Calculated properties

Formula & Symmetry & System & Method & Remark & Result \\
\hline
amorphous phase of In-Ga-Zn-O with 1:2:1 cation stoichiometry & - & Ga atom (bonded to 4 O; 3.89 Å from the defect) at an O vacancy holding one H (charge +1; as H on metal; the missing O was bonded to 1 In, 2 Ga and 1 Zn; nearest metals Ga at 1.8 Å, Ga at 2.1 Å, In at 2.2 Å, Zn at 2.4 Å and Zn at 3.6 Å) & r²SCAN & not checked against measurements; a learned potential made the glass; without the cell's charged background, about 0.2 eV higher per unit of positive charge; with the core hole its sign may differ & Ga 1s binding energy shift without final-state effects, relative to the Ga average in the defect-free film 0.00 eV; Ga 1s BE shift (initial state only, same atom, defective minus pristine) 0.16 eV \\
amorphous InGaZnO$_4$ quenched at 3 K/ps & - & O atom (bonded to 2 In and 2 Zn at 1.94 to 2.27 Å), melt-quench model no. 5, without defects & HSE06 on r²SCAN geometries & such values missed their lab check; a learned potential made the glass & ¹⁷O quadrupole coupling C_Q (eQV_zz/h) 2.58 MHz \\
clean Ru(0001) surface after uptake of 23.8 H atoms/nm² & - & removal of one surface atom as RuH(g), surface area of 0.76 nm² per cell & rev-vdW-DF2//r²SCAN+rVV10 & not checked against measurements; an upper bound & removal energy at the easiest site found, with any ligands taken from the surface 6.78 eV \\
amorphous Si$_3$N$_4$ film surface with NH$_2$ and NH site densities of 4.3 and 4.3 nm⁻², respectively & - & reaction N-H* + hexyne → N-(hexyne·H)* (hexyne = 3-hexyne), A = 1.16 nm² per cell & HSE06-D3(BJ)//r²SCAN+rVV10 & not checked against measurements; its edge-sharing tetrahedra may be unusually reactive; one patch of a glass that a learned potential made; the slab has a lower form & energy change of reaction from isolated reactants to adsorbed products -1.65 eV \\
Ge & Fd-3m & Tl_Ge at the (111) extrinsic stacking fault, charge state -1, relative to its bulk site & HSE06 on r²SCAN geometries (VASP) & not checked against measurements & site energy at 1.2 Å from the fault center (cubic stacking) 0.016 eV; site energy ΔE in a hexagonal (ABA) stacking environment, 2.0 Å from the central plane of the planar defect -0.027 eV; site energy ΔE in a hexagonal (ABA) stacking environment, 4.5 Å from the central plane of the planar defect -0.032 eV \\
isolated neutral Cr–La atom pair & - & collision: head-on, energy: CM frame, electronic state: lowest found & scalar-relativistic CCSD(T) & not checked against measurements; less sure, as one determinant describes the pair poorly & r$_{min}$(E = 3 eV) 1.735 Å; r$_{min}$(E = 10 eV) 1.552 Å \\
low-cristobalite SiO$_2$(101) (single-silanol coverage: 4.9 nm⁻²) & - & band of the Si-O stretch of OH bonded to Si (mixed with the bend of OH bonded to Si; motion of the slab's own bonds; the lower in wavenumber of 2 such; one mode per cell) at the reacting site after the step Hf-O-H* + ZrCl4 → Hf-O-ZrCl3* + HCl (earlier: HfCl4 binds at O-H and loses Cl as HCl, then H2O replaces the grafted group's Cl with OH, releasing HCl (three times)), in-plane cell area of 1.6 nm² & r²SCAN+rVV10 & the product may have lower forms & average bond length for the stretching mode 1.628 Å; bond-parallel Cartesian force constant k$_∥$ between the two bonded atoms 26.3 eV/Å²; weight of the assigned motion in the band 47 % \\
BHI$_2$* → BHI* + I* on Mo(321) & - & - & rev-vdW-DF2 & not checked against measurements & ΔE$_r$ (each adsorbed species calculated separately) -3.20 eV \\
Y_Zr–V_O complex at the 180° (010) domain wall in orthorhombic Pca2_1 ZrO$_2$ & - & tetragonal order retained and polar layers in registry across the DW, defect charge +1, sites (0, 0, 0) and (0.25, -0.25, -0.25) of the nonpolar reference cell, O site coordination 3, 1 pair/54 Å² of DW, DW propagation by intra-tetrahedral O displacement & HSE06 on r²SCAN+rVV10 geometries & not checked against measurements & activation energy for motion of an equal area of pristine domain wall 0.041 eV \\
bare anatase TiO2(101) & - & C atom (in C3H9Si; bonded to 3 H and Si; one of 3 alike) of the adsorbed product of the step SiMe3(NMe2) → SiMe3* + NMe2*, coverage 0.86 per nm² & PBEsol ΔSCF on r²SCAN+rVV10 geometries & its lab check passed, but had no case like this; the product may have lower forms & E$_B$(C 1s) (adsorbate-free surface E$_{vac}$ = 0, calibrated to one experimental line) 289.55 eV \\
the aqueous cleavage of the Si-H bond of SiH2(GeH3)-H (a cluster model of SiGe) by HF & - & 3 further explicit waters, etchant at 1 mol/L, associative path & LC-ωPBE-D3(BJ)/SMD//B3LYP-D4 & this method missed its lab check; in ωB97M-V/SMD it lies below a neighboring minimum, so is no barrier from that side & G(TS1) − ΣG(isolated reactants) at 25 °C (Si–F bond formation and 2 H transfers) 75.7 kJ/mol \\
(-111) facet of monoclinic HfO$_2$ hydroxylated to 2.3 terminal and 2.3 bridging OH sites per nm² & - & band of the Hf-O stretch of OH bonded to Hf (mixed with the motion of the slab's own bonds; one mode per cell) at the reacting site before the step O-H* + ZnEt2 → O-ZnEt* + C2H6, in-plane cell area of 1.3 nm² & r²SCAN+rVV10 & such values missed their lab check in r2SCAN+rVV10; less sure, as it couples to atoms that were held & harmonic vibrational frequency 538 cm-1 \\